Computed values

- gas-phase reaction AsH2(iBu) → AsH + isobutane: PBE0-D3(BJ) (remark: not checked against measurements; the products need a change of spin) ΔH‡ (298 K), one step 194.8 kJ/mol, STS − S_reactants at 298 K and 1 bar, single step -1 J/(mol K)
- reaction of Ti(N(CH3)2)2Cl2* with Al(CH3)2* to form Ti(N(CH3)2)2Cl* and Al(CH3)2Cl* on Al-terminated Al3Ti(110): harmonic transition-state theory on rev-vdW-DF2 (remark: this method missed its lab check on barriers; further bonds break past the saddle) log10(kf/s⁻¹) at 200 °C, per site at unit coverages 5.6, log10(kf/s⁻¹) at 300 °C, per site at unit coverages 6.8, log10(kf/s⁻¹) at 400 °C, per site at unit coverages 7.6
- gaseous In(NH2)⁺, doublet, cation of: amidoindium: ωB97X-D3(BJ) In–N separation 2.577 angstrom
- Mg-substituted ZnO in the zinc blende structure, with a Mg cation site fraction of 41.7%, σ = 0, single SQS configuration, Zn28Mg20O48: HSE06 on r2SCAN+rVV10 geometries (remark: not checked against measurements) VBM relative to wurtzite, aligned at the anions -0.01 eV, conduction band minimum relative to that of the wurtzite phase, anion-aligned -0.11 eV
- C2H2 on Al-terminated θ-CuAl2(001) with 13.7 preadsorbed O atoms per nm², periodic surface cell of 1.46 square nanometres: rev-vdW-DF2 (remark: this method missed its lab check on clean surfaces; the surface itself rearranges; the layer rearranges into a lower form than its reference; an adsorbed state may be short-lived; the layer has a lower arrangement that the search missed; may include a further rebuilding of the surface) adsorption energy E_ads (negative = bound) -1.43 eV, adsorption energy relative to that on the clean surface (positive = destabilized) 0.79 eV
- the aqueous half-reaction [VO(OH)3] + H2O + H⁺ + e⁻ ⇌ [VO(OH)2(H2O)2]: LC-ωPBE-D3(BJ)/SMD//B3LYP-D4 with no outer waters (remark: the same calculation in ωB97M-V/SMD missed its lab check; the method's mean absolute error on like measurements is 0.44 V) standard half-cell reduction potential versus SHE 0.48 V
- gas-phase reaction Si(OtBu)4 + H2S → Si(OtBu)3(SH) + tBuOH: r2SCAN-D4//PBE0-D3(BJ) (remark: not checked against measurements) ΔrH(298 K) 63.0 kJ/mol
- bare Cu(111), reaction [C8H17S]* + Ru(tmm)(CO)3 → [C8H17S]Ru(tmm)(CO)2* + CO (Ru(tmm)(CO)3 = tricarbonyl(trimethylenemethane)ruthenium) at a full inhibitor layer of 1-octanethiol (bound by OctSH → C8H17S* + ½ H2; 6.1 per nm²), 1.48 nm² cell, gas at 10 Pa: transition-state theory on optB88-vdW//r2SCAN+rVV10 (remark: not checked against measurements; from a constrained structure, not a true saddle; with estimated vibrations) base-10 logarithm of the unimolecular rate constant from the adsorbed state in s⁻¹ at 250 °C -77.2
- formation of Ir(acac)2* + acac* from Ir(acac)3* on Ir(111), acac: acetylacetonate: harmonic transition-state theory on r2SCAN+rVV10//rev-vdW-DF2 (remark: the same calculation in rev-vdW-DF2 missed its lab check on barriers; the barrier may be far too high, as the path may not begin at the reactant's lowest pose; DFT didn't follow the whole path) log10 of the forward rate constant in s⁻¹ at 200 °C -2.4, log10 of the forward rate constant in s⁻¹ at 300 °C 0.5, log10 of the forward rate constant in s⁻¹ at 400 °C 2.6, log10 of the reverse rate constant in s⁻¹ at 300 °C, per site at unit coverages -9.8, log10 of the reactive uptake coefficient per gas-surface collision at T = 300 °C 0.0
- Al(N(CH3)2)3Cl* → Al(N(CH3)2)2Cl* + N(CH3)2* on the Al-terminated RuAl(100) surface: rev-vdW-DF2 (remark: this method missed its lab check) activation energy from the adsorbed reactant 0.62 eV
- gaseous [InI3]2, name: indium triiodide dimer: B2GP-PLYP-D3(BJ)//ωB97X-D3(BJ) (remark: not checked against measurements) vertical ionization potential 8.99 eV, adiabatic ionisation energy to the rearranged cation 8.32 eV, EA (adiabatic) 2.65 eV
- HN(CH3)2 adsorbed on Al/Co-terminated CoAl(110): RPBE//rev-vdW-DF2 (remark: the same calculation in rev-vdW-DF2 missed its lab check) adsorption energy E_ads (negative = bound) -0.27 eV, ΔEf (vs. CH4(g), NH3(g), H2(g)) 1.92 eV
- the reaction MoONCl* → MoON* + Cl* on Mo/N-terminated β-Mo2N(001): optB88-vdW//rev-vdW-DF2 (remark: the same calculation in rev-vdW-DF2 missed its lab check) activation energy from the adsorbed reactant 0.55 eV
- freestanding (101)-oriented ZrO2 thin film 8 cation layers thick, cut from the ferroelectric orthorhombic Pca2_1 phase, polar axis along c, 2 O per surface replaced by 2 F each, per 37 Å² cell: one-shot HSE06 on r2SCAN+rVV10 orbitals and geometries (remark: not checked against measurements; includes the effect of the field from its faces' net charge; it may have no barrier to the lower form; only metastable) excess energy normalised to surface area, averaged over both sides, taking the crystal and free HF and H2O at 0 K as zero -0.279 J/m², energy above the monoclinic bulk (space group P21/c), with HF and H2O referenced to the free molecules at 0 K -18.3 meV per cation, substitution energy per O replaced with 2 F, relative to the clean slab, with HF as reactant and H2O as by-product (negative if exothermic) -2.383 eV
- Al (aluminum) in Fm-3m, B at a vacancy trap site, boron with 5 Al in its first coordination shell: r2SCAN meta-GGA (remark: rough, from a coarse k-mesh) relaxation volume 2.6 Å3
- hydroxylated α-cristobalite SiO2(101) (single silanols, 4.9 OH/nm²), band of the Si-O stretch of OH bonded to Si (mixed with the motion of the slab's own bonds; bend of OH bonded to Si; 2 modes per cell) at the reacting site after the step O-H* + SiH2I2 → O-SiH2I* + HI, slab model with a cell area of 1.6 nm²: r2SCAN+rVV10 (remark: the product may have lower forms) bond length averaged over the stretching bonds 1.626 angstrom, Cartesian force constant of the bonded pair projected onto the bond axis 26.9 eV/Å², contribution of the assigned motion to the band 52 %
- clean (110) facet of W, reaction Mo(NtBu)2(NMe2)2 → Mo(NtBu)2(NMe2)* + NMe2* (Mo(NtBu)2(NMe2)2 = bis(tert-butylimido)bis(dimethylamido)molybdenum) at a full inhibitor layer of butanal (bound by butanal → C4H7O* + ½ H2; 4.0 per nm²), less one molecule per cell,, 10 Pa gas pressure, 1.48 nm² cell: transition-state theory on r2SCAN+rVV10 (remark: not checked against measurements; the inhibitors move aside, over an unknown barrier; with estimated vibrations) activation energy of the reaction from the adsorbed state, from the local Arrhenius slope at 250 °C 1.72 eV, log10(A / s⁻¹) for the reaction from the adsorbed state at 250 °C 9.3, base-10 logarithm of the unimolecular rate constant from the adsorbed state in s⁻¹ at 250 °C -7.3, decadic logarithm of the reverse reaction rate constant, k in s⁻¹, at 250 °C -0.6, log10(forward TOF / s⁻¹) at 250 °C, without the back reaction -13.4
- aqueous-phase reaction between NH3 and Si(OH)(OSiH3)3 forming Si(OH)(NH2)(OSiH3)2 and SiH3(OH), purely implicit solvation in pure water, undissociated molecules at 1 M: ωB97M-V/SMD//B3LYP-D4 (remark: checked against only a few measurements) ΔrG(25 °C) 49.3 kJ/mol, change in electronic energy on reaction 53.3 kJ/mol
- gaseous GeCl3(NHMe)⁻, doublet, anion of: trichloro(methylamino)germane: ωB97X-D3(BJ) shortest Ge–Cl bond length (central atom to ligand) 2.256 angstrom, longest center-to-ligand Ge–Cl distance 2.383 angstrom, Ge–N separation 1.847 angstrom, Cl-Ge-Cl bond angle (min.) 100 deg, maximum Cl–Ge–Cl valence angle 153 deg, smallest angle between Ge–Cl and Ge–N bonds at the same Ge atom 93 deg
- Al on Zr's site in amorphous Ru50Zr50, mean over sites: PBEsol on r2SCAN geometries (remark: not checked against measurements; a learned potential made the glass; only 1 site gave a value) substitution energy with bulk Al and bulk Zr as reference states 0.36 eV
- non-crystalline Al2O3 layer over a non-crystalline SiO2 underlayer, Al atom (bonded to 5 O at 1.73 to 1.91 Å; 4.3 Å into the amorphous Al2O3 from the interface) in a stack: HSE06 ΔSCF (remark: atoms' shifts narrowly missed their lab check; one small model of the interface; the frozen core made Al's shifts 12% off in test molecules) Al 2p CLS vs. mean BE inside a-Al2O3 -0.32 eV
- Al(CH3CH(CH3)O)(C2H5)2* on Al-terminated γ-TiAl(110): rev-vdW-DF2 (remark: some starts fell apart, so it may be short-lived) ΔE_ZPE,ads 0.01 eV, net atoms-in-molecules (AIM) charge of the adsorbate -1.03 e, adsorption-induced work function change at a coverage of one adsorbate per 1.37 nm² -0.47 eV, upper end of the adsorbate's harmonic vibrational spectrum 3014 cm⁻¹
- N on O's site in amorphous Ga2O3, at an O site originally bonded to Ga at 1.82 Å, Ga at 1.87 Å, Ga at 2.16 Å: DD-PBE0 (remark: a learned potential made the glass; not checked against measurements, and a related check on crystals missed; one site in one model) V_O filling energy per ½N2 (charge 0 vacant, -1 occupied, εF at the CBM, negative if energy is released) -1.37 eV, V_O filling energy per ½N2 (charge +2 vacant, -1 occupied, εF at the CBM, negative if energy is released) -3.71 eV
- gaseous RuMeCl⁺, quartet, cation of: chloro(methyl)ruthenium: ωB97X-D3(BJ) Ru–C separation 1.990 angstrom, Ru–Cl separation 2.121 angstrom, angle C-Ru-Cl 102 deg